rhombohedral NiPd [R-3m] by r²SCAN → cell volume per atom 13.1 Å^3/atom
Cs2SeN2 [R-3m] by HSE06 → cell volume per atom 32.3 Å^3/atom
tetragonal ordered GaAs0.8Sb0.2 [I-4] by r2SCAN+rVV10 → theoretical energy band gap 0.78 eV
trigonal HfNbO6Y [P-31c] by vdW-DF3-opt1 → electron band mass 1.47 m_0
tetragonal Rh2SnY [I4/mmm] by HISS → electronic density of states near the Fermi level (within about 0.2 eV) 0.230 states/eV per atom, average Fermi velocity 8.328 10⁵ m/s, VRH shear modulus G 74.78 GPa, aggregate Young's modulus Y (VRH) 193.8 GPa, elastic stiffness coefficient c11 234.2 GPa, elastic stiffness coefficient c12 119.5 GPa
CdZn4Se2Te3 [R3m], +2% uniaxial strain along [1-100] by PET-OMat-S (machine-learned potential) (remark: without LO-TO splitting) → highest Γ-point phonon frequency 211 cm-1
MgSr2Sb2 [P-3m1] by PBEsol → cell volume per atom 33.5 Å^3/atom
hcp silver [P63/mmc], (11-20) plane strained biaxially by -1% by HSEsol → electronic density of states near the Fermi level (within about 0.2 eV) 0.240 states/eV per atom, average Fermi velocity 14.64 10⁵ m/s, E_strain 1.462 meV atom⁻¹, average in-plane stress (tensile positive) -1.622 GPa